Computed values

formula  symmetry  theory  E_f [eV atom⁻¹]
rhombohedral MgCoNi3O8  R-3m  HSE06 hybrid DFT  -1.1